Relaxed structures from a DFT study of the reaction O-W(NtBu)2(NMe2)* + N2H4 → O-W(NtBu)2(NHNH2)* + HNMe2 (co-reactant's ligand exchange; following O-H* + W(NtBu)2(NMe2)2 → O-W(NtBu)2(NMe2)* + HNMe2; the grafted W is bonded to one O of the surface) on α-cristobalite SiO2(101) with 4.9 single silanols per nm²

They can include metastable forms, forms that only their symmetry keeps from distorting, and reference structures, such as a clean host or a free molecule. Many lattices were held, and may come from another functional. Learned potentials proposed many of the starting structures, and made any amorphous part.

A slab (10 C, 39 H, 3 N, 64 O, 32 Si and 1 W atoms), relaxed in r2SCAN+rVV10 with the first 40 atoms held:
149
Lattice="12.8567 0 0 -2.0524 12.6918 0 0 0 27.5" pbc="T T F"
H 7.08 2.814 6
H 3.353 5.987 6
H -0.375 9.16 6
H 8.755 12.333 6
H 1.73 0.184 6.474
H 10.859 3.357 6.474
H 7.132 6.53 6.474
H 3.405 9.703 6.474
O 5.86 1.102 7.332
O 2.133 4.275 7.332
O 11.262 7.448 7.332
O 7.535 10.621 7.332
Si 6.589 2.542 7.355
Si 2.862 5.715 7.355
Si -0.866 8.888 7.355
Si 8.264 12.061 7.355
Si 2.254 0.294 7.843
O 9.266 0.518 7.774
Si 11.383 3.467 7.843
O 5.539 3.691 7.774
Si 7.656 6.64 7.843
O 1.812 6.864 7.774
Si 3.929 9.813 7.843
O 10.942 10.037 7.774
O 0 2.816 7.898
O 9.129 5.989 7.898
O 5.402 9.162 7.898
O 1.675 12.335 7.898
Si 5.232 0.017 8.345
O 2.383 1.84 8.29
Si 1.505 3.19 8.345
O 11.512 5.013 8.29
Si 10.634 6.363 8.345
O 7.785 8.186 8.29
Si 6.907 9.536 8.345
O 4.058 11.358 8.29
O 7.806 2.577 8.414
O 4.078 5.75 8.414
O 0.351 8.923 8.414
O 9.48 12.096 8.414
Si 1.649 8.065 8.85
Si 10.776 11.239 8.845
Si 9.108 1.718 8.855
O 10.408 2.676 8.866
Si 5.377 4.893 8.857
O 6.682 5.846 8.867
O 2.955 9.018 8.868
O -0.772 12.189 8.868
O 5.259 0.662 9.83
O 1.545 3.839 9.818
O 10.646 6.99 9.834
O 6.955 10.157 9.831
O 1.428 7.486 10.341
O 10.532 10.661 10.33
O 8.941 1.127 10.351
O 5.177 4.333 10.361
O 0.135 2.107 11.195
O 1.837 11.609 11.188
Si 4.63 0.359 11.285
Si 0.892 3.54 11.256
O 9.245 5.309 11.286
Si 10.02 6.731 11.299
O 5.536 8.466 11.26
Si 6.33 9.881 11.287
O -0.152 4.715 11.62
O 5.3 11.074 11.636
O 3.59 1.525 11.695
O 9.007 7.929 11.676
Si -1.753 10.832 11.83
Si 9.44 1.322 11.882
Si 5.679 4.496 11.895
Si 1.955 7.643 11.862
O -0.287 10.165 11.918
O 3.434 7.02 12.009
O 10.921 0.716 12.118
O 7.153 3.868 12.08
O -1.597 12.389 12.241
Si 12.476 1.076 12.342
O 9.54 2.884 12.271
O 5.788 6.046 12.343
O 2.08 9.199 12.296
Si 1.232 10.574 12.279
O 5.803 0.362 12.402
O 2.056 3.555 12.374
Si 8.688 4.252 12.389
O 11.209 6.739 12.397
Si 4.956 7.428 12.368
O 7.489 9.9 12.411
O 8.403 0.522 12.833
Si 3.365 2.701 12.794
O 4.654 3.678 12.845
Si -0.346 5.853 12.758
O 0.939 6.834 12.828
Si 8.829 9.078 12.811
O 10.102 10.075 12.843
Si 5.083 12.209 12.764
O 1.322 11.317 13.701
O -0.136 1.771 13.802
O 8.803 4.881 13.881
O 5.14 8.071 13.852
H 4.96 9.013 13.974
H 0.791 1.786 14.093
O 2.967 2.109 14.25
H 9.689 5.083 14.206
O -0.655 5.151 14.195
O 4.873 11.425 14.18
H -0.396 4.225 14.284
O 8.714 8.471 14.306
H 7.965 7.893 14.483
H 3.556 1.503 14.763
H 4.2 11.778 14.777
H 2.755 7.871 15.021
H 6.871 1.231 15.222
H 5.671 2.537 15.211
W 1.361 11.531 15.59
H 1.121 7.639 15.672
H 10.596 10.873 15.783
C 6.251 1.871 15.856
C 2.18 7.704 15.935
N 4.371 0.31 15.964
H 0.091 0.592 16.128
H -0.898 9.781 16.054
N -0.442 11.837 16.223
N 1.967 10.068 16.333
H 2.492 6.747 16.363
H 4.491 9.164 16.355
C -1.359 10.713 16.386
H 1.709 1.229 16.501
H 6.924 2.486 16.459
C 1.023 0.399 16.672
C 5.336 1.045 16.768
C 2.424 8.841 16.933
H 4.688 12.09 16.993
H 3.931 2.676 17.07
C 3.916 8.947 17.258
H -1.656 10.603 17.438
C 6.162 0.082 17.621
H 0.787 0.35 17.744
C 4.533 1.99 17.672
H 4.278 8.003 17.675
H 0.554 8.523 17.988
H 4.097 9.742 17.985
C 1.619 8.603 18.215
H 6.861 0.636 18.254
H 3.866 1.417 18.322
H 5.209 2.581 18.296
H 3.453 12.177 18.26
H 1.942 7.674 18.694
H 1.766 9.428 18.917

A slab (10 C, 39 H, 3 N, 64 O, 32 Si and 1 W atoms), relaxed in r2SCAN+rVV10 with the first 40 atoms held:
149
Lattice="12.8567 0 0 -2.0524 12.6918 0 0 0 27.5" pbc="T T F"
H 7.08 2.814 6
H 3.353 5.987 6
H -0.375 9.16 6
H 8.755 12.333 6
H 1.73 0.184 6.474
H 10.859 3.357 6.474
H 7.132 6.53 6.474
H 3.405 9.703 6.474
O 5.86 1.102 7.332
O 2.133 4.275 7.332
O 11.262 7.448 7.332
O 7.535 10.621 7.332
Si 6.589 2.542 7.355
Si 2.862 5.715 7.355
Si -0.866 8.888 7.355
Si 8.264 12.061 7.355
Si 2.254 0.294 7.843
O 9.266 0.518 7.774
Si 11.383 3.467 7.843
O 5.539 3.691 7.774
Si 7.656 6.64 7.843
O 1.812 6.864 7.774
Si 3.929 9.813 7.843
O 10.942 10.037 7.774
O 0 2.816 7.898
O 9.129 5.989 7.898
O 5.402 9.162 7.898
O 1.675 12.335 7.898
Si 5.232 0.017 8.345
O 2.383 1.84 8.29
Si 1.505 3.19 8.345
O 11.512 5.013 8.29
Si 10.634 6.363 8.345
O 7.785 8.186 8.29
Si 6.907 9.536 8.345
O 4.058 11.358 8.29
O 7.806 2.577 8.414
O 4.078 5.75 8.414
O 0.351 8.923 8.414
O 9.48 12.096 8.414
Si 10.774 11.238 8.848
Si 9.109 1.72 8.854
O 10.409 2.678 8.866
Si 5.378 4.891 8.856
O 6.681 5.847 8.867
Si 1.651 8.065 8.853
O 2.955 9.019 8.867
O -0.774 12.187 8.869
O 5.249 0.66 9.831
O 1.53 3.837 9.818
O 10.673 7.002 9.825
O 6.934 10.165 9.829
O 10.512 10.66 10.333
O 8.945 1.15 10.357
O 5.187 4.314 10.356
O 1.454 7.489 10.351
O 0.134 2.109 11.224
O 9.219 5.308 11.209
O 5.507 8.476 11.249
O 1.779 11.634 11.175
Si 4.609 0.366 11.287
Si 0.883 3.548 11.261
Si 10.002 6.726 11.259
Si 6.284 9.9 11.278
O -0.165 4.727 11.616
O 8.975 7.919 11.606
O 5.262 11.097 11.628
O 3.586 1.55 11.695
Si 11.055 10.82 11.847
Si 9.426 1.353 11.893
Si 5.671 4.501 11.892
Si 1.932 7.678 11.887
O -0.331 10.166 11.947
O 7.151 3.9 12.12
O 3.408 7.069 12.116
O 10.901 0.748 12.151
O 9.538 2.918 12.286
O 5.782 6.064 12.289
O 2.039 9.237 12.299
Si 1.185 10.61 12.286
O -1.654 12.372 12.271
O 5.774 0.344 12.408
Si 12.461 1.084 12.373
O 2.054 3.589 12.368
Si 8.693 4.289 12.362
O 11.155 6.73 12.395
Si 4.952 7.446 12.377
O 7.455 9.914 12.395
Si -0.379 5.867 12.748
O 8.368 0.574 12.828
Si 3.352 2.718 12.8
O 4.643 3.698 12.849
O 0.889 6.866 12.826
Si 8.765 9.04 12.756
O 10.046 10.029 12.841
Si 5.076 12.228 12.778
O 1.29 11.369 13.694
O -0.128 1.773 13.829
O 8.904 5.011 13.815
O 5.118 8.132 13.847
H 0.803 1.79 14.109
O 2.922 2.136 14.246
H 9.81 4.974 14.157
O -0.716 5.161 14.181
H 8.68 7.377 14.245
H 6.024 8.237 14.171
O 8.452 8.314 14.181
H -0.355 4.277 14.321
H 4.531 10.71 14.328
O 4.984 11.557 14.251
H 3.471 1.52 14.802
H 2.75 7.935 14.995
H 6.589 1.292 15.152
H 5.468 2.665 15.286
W 1.302 11.564 15.593
H 1.145 7.679 15.709
H 10.543 10.757 15.761
C 6.064 1.944 15.852
C 2.212 7.762 15.93
H -0.897 9.709 15.928
N 4.191 0.393 16.022
H -0.044 0.47 16.171
N -0.523 11.768 16.208
H 2.555 6.812 16.35
H 4.521 9.223 16.259
N 1.987 10.126 16.32
C -1.387 10.6 16.327
H 6.809 2.501 16.427
H 1.548 1.142 16.592
C 0.89 0.282 16.715
C 5.186 1.116 16.796
C 2.477 8.908 16.913
H 4.534 12.165 16.898
H 3.791 2.735 17.186
C 3.978 9.028 17.187
H -1.649 10.413 17.378
C 6.051 0.134 17.584
H 4.358 8.095 17.613
C 4.428 2.047 17.749
H 0.648 0.17 17.781
H 4.179 9.841 17.888
H 0.647 8.585 18.032
H 6.781 0.675 18.194
C 1.721 8.664 18.222
H 3.375 12.215 18.243
H 5.134 2.636 18.342
H 3.797 1.468 18.43
H 2.06 7.735 18.688
H 1.89 9.488 18.921

A slab (8 C, 36 H, 4 N, 64 O, 32 Si and 1 W atoms), relaxed in r2SCAN+rVV10 with the first 40 atoms held:
145
Lattice="12.8567 0 0 -2.0524 12.6918 0 0 0 27.5" pbc="T T F"
H 7.08 2.814 6
H 3.353 5.987 6
H -0.375 9.16 6
H 8.755 12.333 6
H 1.73 0.184 6.474
H 10.859 3.357 6.474
H 7.132 6.53 6.474
H 3.405 9.703 6.474
O 5.86 1.102 7.332
O 2.133 4.275 7.332
O 11.262 7.448 7.332
O 7.535 10.621 7.332
Si 6.589 2.542 7.355
Si 2.862 5.715 7.355
Si -0.866 8.888 7.355
Si 8.264 12.061 7.355
Si 2.254 0.295 7.843
O 9.267 0.518 7.773
Si 11.383 3.467 7.843
O 5.539 3.691 7.773
Si 7.656 6.64 7.843
O 1.812 6.864 7.773
Si 3.929 9.813 7.843
O 10.941 10.037 7.773
O 0 2.816 7.898
O 9.129 5.989 7.898
O 5.402 9.162 7.898
O 1.675 12.335 7.898
Si 5.232 0.017 8.345
O 2.383 1.84 8.29
Si 1.505 3.19 8.345
O 11.512 5.013 8.29
Si 10.634 6.363 8.345
O 7.785 8.186 8.29
Si 6.907 9.536 8.345
O 4.058 11.358 8.29
O 7.806 2.577 8.414
O 4.078 5.75 8.414
O 0.351 8.923 8.414
O 9.481 12.096 8.414
Si 1.651 8.065 8.85
Si 10.777 11.237 8.844
Si 9.11 1.72 8.856
O 10.409 2.681 8.864
Si 5.377 4.89 8.856
O 6.68 5.847 8.866
O 2.954 9.02 8.866
O -0.776 12.192 8.869
O 5.238 0.675 9.823
O 1.505 3.856 9.809
O 10.672 7.01 9.821
O 6.918 10.17 9.83
O 1.456 7.471 10.339
O 10.541 10.632 10.323
O 8.976 1.146 10.362
O 5.189 4.305 10.353
O 9.201 5.357 11.227
O 1.759 11.69 11.208
Si 4.597 0.415 11.284
O 0.125 2.184 11.288
Si 0.874 3.622 11.267
Si 9.994 6.768 11.258
O 5.511 8.526 11.309
Si 6.285 9.949 11.297
O -0.164 4.806 11.626
O 8.986 7.983 11.588
O 5.28 11.16 11.644
O 3.577 1.611 11.675
Si 11.088 10.83 11.828
Si 9.446 1.377 11.899
Si 5.68 4.515 11.885
Si 1.959 7.696 11.863
O -0.303 10.186 11.995
O 7.158 3.904 12.116
O 3.421 7.059 12.094
O 10.919 0.776 12.202
O 5.805 6.082 12.248
O 2.089 9.262 12.219
O -1.634 12.396 12.196
O 9.558 2.95 12.254
O 2.069 3.685 12.345
Si 1.226 10.626 12.314
O 5.774 0.417 12.391
Si 12.485 1.102 12.388
Si 8.695 4.309 12.363
O 11.145 6.789 12.397
Si 4.957 7.45 12.394
O 7.478 9.979 12.394
O 8.383 0.614 12.841
Si 3.341 2.777 12.782
Si -0.377 5.953 12.754
O 0.902 6.935 12.83
Si 8.778 9.092 12.751
Si 5.066 12.298 12.787
O 4.649 3.731 12.859
O 10.07 10.079 12.851
O 1.415 11.3 13.746
O 8.905 5.007 13.826
O -0.029 1.659 13.889
O 5.082 8.054 13.895
H 0.909 1.911 14.025
O 2.836 2.191 14.203
H 9.803 4.948 14.184
O -0.725 5.291 14.203
H 5.964 8.288 14.21
O 8.477 8.366 14.174
H 8.716 7.434 14.254
O 4.934 11.66 14.27
H 4.099 11.232 14.494
H -0.122 4.631 14.557
H 3.314 1.536 14.799
H -1.651 10.998 14.901
H -1.461 12.656 14.998
H 2.755 8.102 15.074
H 6.329 1.347 15.168
N -1.055 11.75 15.238
H 5.231 2.74 15.284
W 1.107 11.572 15.642
H 1.167 7.824 15.825
C 5.804 2.01 15.859
N 3.92 0.463 16.001
C 2.239 7.921 16.019
H 4.526 9.435 16.3
H 6.55 2.554 16.444
H 2.608 6.978 16.433
N 1.986 10.282 16.418
N -0.667 11.547 16.614
C 4.901 1.197 16.794
C 2.506 9.07 16.998
H 4.273 12.27 16.967
H 3.488 2.814 17.121
C 4.01 9.215 17.238
H -0.971 12.334 17.181
C 5.754 0.24 17.622
H 4.415 8.282 17.64
C 4.117 2.142 17.712
H 4.215 10.018 17.949
H 0.694 8.752 18.147
H 6.455 0.804 18.243
H 4.804 2.746 18.31
C 1.77 8.827 18.319
H 3.072 12.316 18.27
H 3.477 1.571 18.39
H 2.12 7.898 18.779
H 1.952 9.651 19.014

A slab (8 C, 36 H, 4 N, 64 O, 32 Si and 1 W atoms), relaxed in r2SCAN+rVV10 with the first 40 atoms held:
145
Lattice="12.8567 0 0 -2.0524 12.6918 0 0 0 27.5" pbc="T T F"
H 7.08 2.814 6
H 3.353 5.987 6
H -0.375 9.16 6
H 8.755 12.333 6
H 1.73 0.184 6.474
H 10.859 3.357 6.474
H 7.132 6.53 6.474
H 3.405 9.703 6.474
O 5.86 1.102 7.332
O 2.133 4.275 7.332
O 11.262 7.448 7.332
O 7.535 10.621 7.332
Si 6.589 2.542 7.355
Si 2.862 5.715 7.355
Si -0.866 8.888 7.355
Si 8.264 12.061 7.355
Si 2.254 0.295 7.843
O 9.267 0.518 7.773
Si 11.383 3.467 7.843
O 5.539 3.691 7.773
Si 7.656 6.64 7.843
O 1.812 6.864 7.773
Si 3.929 9.813 7.843
O 10.941 10.037 7.773
O 0 2.816 7.898
O 9.129 5.989 7.898
O 5.402 9.162 7.898
O 1.675 12.335 7.898
Si 5.232 0.017 8.345
O 2.383 1.84 8.29
Si 1.505 3.19 8.345
O 11.512 5.013 8.29
Si 10.634 6.363 8.345
O 7.785 8.186 8.29
Si 6.907 9.536 8.345
O 4.058 11.358 8.29
O 7.806 2.577 8.414
O 4.078 5.75 8.414
O 0.351 8.923 8.414
O 9.481 12.096 8.414
Si 10.775 11.238 8.846
Si 9.111 1.72 8.854
O 10.408 2.681 8.864
Si 5.378 4.89 8.853
O 6.68 5.847 8.865
Si 1.651 8.065 8.854
O 2.953 9.021 8.866
O -0.774 12.189 8.869
O 5.236 0.651 9.836
O 1.52 3.852 9.81
O 10.67 7.009 9.822
O 6.918 10.178 9.826
O 5.192 4.29 10.342
O 10.521 10.654 10.33
O 8.974 1.146 10.358
O 1.465 7.485 10.352
O 0.14 2.141 11.244
O 9.203 5.344 11.217
O 1.759 11.671 11.245
Si 4.6 0.396 11.301
Si 0.876 3.587 11.256
Si 9.997 6.756 11.259
O 5.488 8.525 11.269
Si 6.273 9.943 11.285
O -0.174 4.763 11.608
O 8.981 7.961 11.601
O 5.27 11.153 11.642
O 3.588 1.598 11.69
Si 11.065 10.825 11.84
Si 9.448 1.375 11.893
Si 5.683 4.512 11.871
Si 1.948 7.684 11.887
O -0.327 10.165 11.96
O 7.156 3.899 12.118
O 3.42 7.07 12.124
O 10.921 0.774 12.191
O 5.81 6.083 12.209
O -1.639 12.382 12.248
O 9.559 2.946 12.255
O 2.055 9.246 12.282
Si 1.186 10.608 12.329
O 5.769 0.39 12.419
Si 12.487 1.098 12.383
O 2.055 3.648 12.351
Si 8.695 4.305 12.359
O 11.153 6.763 12.394
Si 4.968 7.451 12.372
O 7.459 9.96 12.386
Si -0.382 5.901 12.745
O 8.384 0.613 12.831
Si 3.348 2.772 12.789
O 4.642 3.745 12.845
O 0.896 6.886 12.83
Si 8.76 9.079 12.753
O 10.047 10.062 12.848
Si 5.078 12.284 12.793
O 8.906 5.007 13.821
O 1.27 11.291 13.773
O -0.045 1.738 13.854
O 5.161 8.059 13.864
H 0.909 1.871 14.023
O 2.887 2.196 14.228
H 9.813 4.976 14.16
O -0.73 5.197 14.177
H 6.068 8.229 14.154
O 8.422 8.358 14.174
H 8.7 7.439 14.277
O 5.005 11.654 14.282
H -0.306 4.353 14.366
H 4.223 11.166 14.564
H 3.435 1.581 14.808
H 6.563 1.53 14.986
H 5.404 2.866 15.142
H 2.982 8.083 15.109
H -1.517 11.998 15.236
C 6.039 2.173 15.697
W 1.426 11.644 15.654
N -0.718 12.365 15.742
N 4.22 0.561 15.949
H 1.179 0.631 16.045
H 4.942 9.459 16.015
H 1.498 7.923 16.075
C 2.587 7.999 16.122
H 6.786 2.76 16.239
N 2.446 10.394 16.333
H 2.985 7.082 16.567
C 5.221 1.331 16.68
N -0.215 11.47 16.735
H 4.662 12.46 16.782
C 2.999 9.218 16.955
C 4.525 9.337 17.017
H 3.774 2.901 17.081
C 6.152 0.409 17.464
H 4.953 8.43 17.454
C 4.458 2.255 17.638
H 4.822 10.193 17.627
H -0.48 11.696 17.686
H 6.862 1.003 18.047
H 3.53 12.465 18.148
H 5.157 2.888 18.193
H 1.33 9.048 18.329
H 3.879 1.666 18.355
C 2.42 9.117 18.37
H 2.807 8.227 18.872
H 2.695 9.996 18.959

A slab (8 C, 36 H, 4 N, 64 O, 32 Si and 1 W atoms), relaxed in r2SCAN+rVV10 with the first 40 atoms held:
145
Lattice="12.8567 0 0 -2.0524 12.6918 0 0 0 27.5" pbc="T T F"
H 7.08 2.814 6
H 3.353 5.987 6
H -0.375 9.16 6
H 8.755 12.333 6
H 1.73 0.184 6.474
H 10.859 3.357 6.474
H 7.132 6.53 6.474
H 3.405 9.703 6.474
O 5.86 1.102 7.332
O 2.133 4.275 7.332
O 11.262 7.448 7.332
O 7.535 10.621 7.332
Si 6.589 2.542 7.355
Si 2.862 5.715 7.355
Si -0.866 8.888 7.355
Si 8.264 12.061 7.355
Si 2.254 0.295 7.843
O 9.267 0.518 7.773
Si 11.383 3.467 7.843
O 5.539 3.691 7.773
Si 7.656 6.64 7.843
O 1.812 6.864 7.773
Si 3.929 9.813 7.843
O 10.941 10.037 7.773
O 0 2.816 7.898
O 9.129 5.989 7.898
O 5.402 9.162 7.898
O 1.675 12.335 7.898
Si 5.232 0.017 8.345
O 2.383 1.84 8.29
Si 1.505 3.19 8.345
O 11.512 5.013 8.29
Si 10.634 6.363 8.345
O 7.785 8.186 8.29
Si 6.907 9.536 8.345
O 4.058 11.358 8.29
O 7.806 2.577 8.414
O 4.078 5.75 8.414
O 0.351 8.923 8.414
O 9.481 12.096 8.414
Si 10.775 11.238 8.845
Si 9.11 1.72 8.854
O 10.408 2.681 8.864
Si 5.378 4.89 8.854
O 6.68 5.847 8.865
Si 1.651 8.065 8.854
O 2.954 9.021 8.866
O -0.774 12.188 8.869
O 5.238 0.655 9.834
O 1.521 3.854 9.809
O 10.673 7.007 9.822
O 6.919 10.174 9.828
O 5.19 4.294 10.345
O 10.515 10.653 10.328
O 8.971 1.146 10.359
O 1.464 7.486 10.352
O 0.143 2.136 11.237
O 9.205 5.34 11.216
O 1.77 11.663 11.235
Si 4.604 0.392 11.298
Si 0.878 3.583 11.254
Si 9.999 6.751 11.258
O 5.497 8.517 11.274
Si 6.279 9.937 11.288
O -0.176 4.756 11.609
O 8.984 7.957 11.599
O 5.274 11.144 11.648
O 3.587 1.59 11.689
Si 11.067 10.823 11.835
Si 9.448 1.373 11.893
Si 5.68 4.508 11.876
Si 1.946 7.683 11.887
O -0.324 10.166 11.946
O 7.156 3.897 12.117
O 3.42 7.071 12.121
O 10.922 0.773 12.185
O 5.805 6.077 12.226
O -1.64 12.38 12.245
O 9.558 2.944 12.258
O 2.058 3.644 12.348
O 2.051 9.244 12.287
Si 1.187 10.61 12.323
O 5.775 0.39 12.413
Si 12.488 1.097 12.377
Si 8.694 4.302 12.359
O 11.153 6.759 12.394
Si 4.967 7.449 12.378
O 7.466 9.954 12.389
Si -0.382 5.895 12.745
O 8.388 0.607 12.834
Si 3.347 2.762 12.789
O 4.643 3.734 12.848
O 0.897 6.88 12.827
Si 8.768 9.073 12.753
O 10.054 10.059 12.848
Si 5.079 12.281 12.794
O -0.044 1.742 13.846
O 8.906 5.006 13.819
O 1.266 11.306 13.759
O 5.152 8.065 13.868
H 0.911 1.88 14.013
O 2.875 2.187 14.224
H 9.812 4.968 14.159
O -0.729 5.192 14.177
H 6.057 8.243 14.159
O 8.444 8.349 14.176
H 8.704 7.423 14.262
O 4.989 11.654 14.283
H -0.309 4.345 14.362
H 4.201 11.16 14.539
H 3.405 1.567 14.814
H 6.476 1.504 15.024
H 2.951 8.109 15.05
H -1.581 11.873 15.136
H 5.335 2.85 15.226
W 1.338 11.625 15.654
N -0.815 12.29 15.658
C 5.968 2.135 15.756
H 1.027 0.558 15.915
H 1.409 7.899 15.913
N 4.14 0.532 15.978
C 2.493 7.977 16.032
H 4.842 9.433 16.133
H 6.727 2.7 16.305
N 2.329 10.358 16.339
H 2.869 7.042 16.458
C 5.149 1.276 16.725
N -0.328 11.449 16.706
H 4.578 12.389 16.783
C 2.847 9.158 16.942
C 4.366 9.272 17.103
H 3.721 2.849 17.176
C 6.078 0.329 17.482
H 4.765 8.348 17.53
H -0.614 11.734 17.636
C 4.398 2.179 17.711
H 4.624 10.104 17.762
H 6.796 0.905 18.072
H 1.091 8.93 18.193
H 3.455 12.376 18.156
H 5.105 2.785 18.286
C 2.176 8.994 18.31
H 3.812 1.574 18.409
H 2.53 8.08 18.796
H 2.41 9.845 18.955

A slab (8 C, 36 H, 4 N, 64 O, 32 Si and 1 W atoms), relaxed in r2SCAN+rVV10 with the first 40 atoms held:
145
Lattice="12.8567 0 0 -2.0524 12.6918 0 0 0 27.5" pbc="T T F"
H 7.08 2.814 6
H 3.353 5.987 6
H -0.375 9.16 6
H 8.755 12.333 6
H 1.73 0.184 6.474
H 10.859 3.357 6.474
H 7.132 6.53 6.474
H 3.405 9.703 6.474
O 5.86 1.102 7.332
O 2.133 4.275 7.332
O 11.262 7.448 7.332
O 7.535 10.621 7.332
Si 6.589 2.542 7.355
Si 2.862 5.715 7.355
Si -0.866 8.888 7.355
Si 8.264 12.061 7.355
Si 2.254 0.294 7.843
O 9.266 0.518 7.774
Si 11.383 3.467 7.843
O 5.539 3.691 7.774
Si 7.656 6.64 7.843
O 1.812 6.864 7.774
Si 3.929 9.813 7.843
O 10.942 10.037 7.774
O 0 2.816 7.898
O 9.129 5.989 7.898
O 5.402 9.162 7.898
O 1.675 12.335 7.898
Si 5.232 0.017 8.345
O 2.383 1.84 8.29
Si 1.505 3.19 8.345
O 11.512 5.013 8.29
Si 10.634 6.363 8.345
O 7.785 8.186 8.29
Si 6.907 9.536 8.345
O 4.058 11.358 8.29
O 7.806 2.577 8.414
O 4.078 5.75 8.414
O 0.351 8.923 8.414
O 9.48 12.096 8.414
Si 9.101 1.719 8.849
O 10.409 2.669 8.868
Si 5.381 4.894 8.85
O 6.682 5.85 8.866
Si 1.65 8.065 8.856
O 2.955 9.017 8.868
Si 10.775 11.24 8.856
O -0.771 12.187 8.868
O 5.255 0.649 9.836
O 1.55 3.797 9.837
O 10.682 7 9.826
O 6.952 10.173 9.823
O 8.852 1.148 10.336
O 5.204 4.322 10.351
O 1.451 7.493 10.358
O 10.53 10.701 10.361
O 9.283 5.266 11.212
O 5.512 8.46 11.196
O 1.788 11.624 11.19
Si 4.625 0.353 11.294
O 0.129 2.086 11.256
Si 0.906 3.506 11.284
Si 10.035 6.7 11.267
Si 6.288 9.883 11.257
O -0.128 4.708 11.61
O 8.988 7.875 11.623
O 5.254 11.066 11.609
O 3.612 1.544 11.705
Si 9.394 1.302 11.852
Si 5.707 4.516 11.877
Si 1.933 7.669 11.895
Si 11.04 10.844 11.891
O 10.863 0.651 11.957
O -0.338 10.21 12.003
O 7.184 3.91 12.106
O 3.42 7.077 12.107
O 9.545 2.856 12.282
O 5.807 6.078 12.286
Si 4.966 7.452 12.349
O 2.018 9.225 12.324
Si 1.193 10.615 12.313
O 5.788 0.328 12.417
Si 12.366 1.08 12.377
O 2.067 3.538 12.409
Si 8.736 4.249 12.358
O 11.195 6.712 12.396
O 7.448 9.88 12.384
O -1.707 12.381 12.392
O 8.371 0.521 12.829
Si 3.406 2.719 12.806
O 4.677 3.721 12.828
Si -0.351 5.829 12.754
O 0.916 6.836 12.845
Si 8.758 9.011 12.755
O 10.034 10.002 12.848
Si 5.074 12.18 12.774
O 1.356 11.379 13.716
O 12.411 1.865 13.79
O 8.953 4.961 13.816
O 5.153 8.182 13.8
H 6.06 8.203 14.141
H -0.465 4.132 14.186
H 9.862 4.93 14.151
O -0.678 5.078 14.166
O 8.41 8.29 14.177
H 4.791 10.504 14.212
O 4.948 11.457 14.221
O 3.142 2.148 14.296
H 8.686 7.368 14.267
H -0.059 1.438 14.609
H 3.783 1.566 14.772
H 6.769 1.193 15.206
H 5.69 2.586 15.434
H 1.725 1.567 15.489
H 1.096 7.743 15.469
W 1.185 11.703 15.582
H 3.442 8.634 15.702
N 0.981 1.009 15.918
N 4.347 0.328 16.048
C 6.27 1.816 15.95
N -0.608 12.352 15.978
H -1.375 11.739 16.221
N 1.401 10.201 16.45
H 7.037 2.316 16.549
C 0.966 7.835 16.55
H -0.092 8.008 16.76
C 3.295 8.738 16.78
H 4.661 11.955 16.807
C 5.376 0.957 16.852
H 0.855 1.358 16.867
H 1.262 6.89 17.014
C 1.818 8.986 17.1
H 3.909 9.567 17.141
H 3.634 7.816 17.261
H 4.058 2.599 17.383
C 4.161 12.578 17.552
C 4.672 1.846 17.885
H 6.972 0.351 18.189
H 3.522 11.945 18.172
H 4.027 1.243 18.53
H 5.408 2.361 18.509
C 1.609 9.13 18.609
H 0.559 9.333 18.832
H 2.212 9.952 19.002
H 1.901 8.208 19.121
